First-principles data

DFT (r2SCAN) gives the (10-11) facet of trigonal SnGe2 (space group P-3m1) (10.5 Å layer with hydrogen surface passivation) an electronic DOS in a window of about ±0.2 eV centered on the Fermi energy of 0.037 states/eV per atom.
DFT (PBE) predicts that BiSbSeTe2 (space group R3m) (remark: doubtful: the gap is so narrow that the bands may be crossed or inverted) has a computed E_gap of 0.12 eV.
DFT (PBE) predicts that a neutral Sc vacancy (V_Sc) (site 2 of 3) in monoclinic Sc5AlN6 (space group P2/m) (24-atom supercell) (remark: doubtful: the moment doesn't fit the electron count, so bands are partly filled on this k-mesh) has a cell spin magnetic moment of 1.457 Bohr magnetons and a largest local magnetic moment (spin contribution) of 0.531 Bohr magnetons.
hybrid DFT (HSE06) gives monoclinic SnGe7 (space group Cm) a computed energy gap between occupied and unoccupied states of 0.096 eV.
Measurements on Al2O3 (phase not stated) find a mean surface energy of 0.905 J/m² (polycrystal). SevenNet-l3i5+D3(BJ) (machine-learned potential) predicts that the (001) facet of theta-Al2O3 (21.7 Å thin film) has a surface energy σ of 1.79 J/m².
DFT (PBEsol) gives a (11-20) film of Zr (about 8 Å thick) a vacuum work function of 3.16 eV.
MACE-MPA-0 (machine-learned potential) gives Hf3ZrSe3STe4 (space group Cm) (remark: doubtful: it includes the strain energy of another functional's geometry) an enthalpy of formation of -1.11 eV atom⁻¹.
DFT (PBE) gives WC-type ZrS (space group P-6m2) (remark: doubtful: differences from other cells or methods may come from unequal k-meshes, smearings or other settings) an elastic stiffness c44 of 129.4 GPa.
In experiments on undoped Ga0.5In0.5P (CuPt-ordered, R3m), the band gap is 1.85 eV (298 K, ordered alloy, smallest gap observed). DFT (PBE) gives Si substituting for P (Si_P) (next to 1 P) in CuPt-ordered InGaP2 (space group R3m) (1-in-14 replacement) a computed maximum gap around the Fermi energy of 0.284 eV and a computed energy gap between occupied and unoccupied states of 0.000 eV.
DFT-LDA gives the (0001) facet of alpha-Co (6.0 Å thin film) an electronic DOS in a window of about ±0.2 eV centered on the Fermi energy of 1.276 states/eV per atom, an electron spin polarization in an energy window around EF of -73.46 % and a largest local magnetic moment (spin contribution) of 1.637 Bohr magnetons.
As measured, Sb (R-3m) has a work function of 4.56 eV (mean of literature values, surface cleanliness less certain). DFT-LDA predicts that the (0001) facet of A7 Sb (11.0 Å thin film) has a vacuum work function of 4.69 eV.
revTPSS predicts that a neutral Al vacancy (V_Al) (site 2 of 2) in orthorhombic InGa2Al2As5 (space group Imm2) (30-atom supercell) has a cell spin magnetic moment of 0.981 Bohr magnetons and a largest local magnetic moment (spin contribution) of 0.118 Bohr magnetons.
DFT-LDA predicts that monoclinic Sn2Ge3 (space group Cm) has an electronic DOS in a window of about ±0.4 eV centered on the Fermi energy of 0.104 states/eV per atom, a Hill shear modulus of 38.03 GPa, a Young's modulus (Voigt–Reuss–Hill average) of 93.53 GPa, a Poisson's ratio (Voigt–Reuss–Hill average) of 0.230 and a Vickers hardness (empirical model) of 5.743 GPa.
DFT (PBE) gives Nb2W2S5TeSe2 (space group Pm) (remark: doubtful: the average over energy may be far from the value at the Fermi level itself, and can even change the other way) an electronic DOS in a window of about ±0.4 eV centered on the Fermi energy of 0.339 states/eV per atom.
PET-OMAD-S (machine-learned potential) gives the (100) facet of orthorhombic Mo2Re (space group Fmmm) (6.2 Å thin film) a surface energy σ of 3.38 J/m².
DFT (PBEsol) predicts that neutral antisite Al on the In sublattice (Al_In) in trigonal InAlN2 (space group P3m1) (pure-element reservoirs, 36-atom supercell) (remark: doubtful: it includes the strain energy of another functional's geometry) has an E_form of -3.17 eV.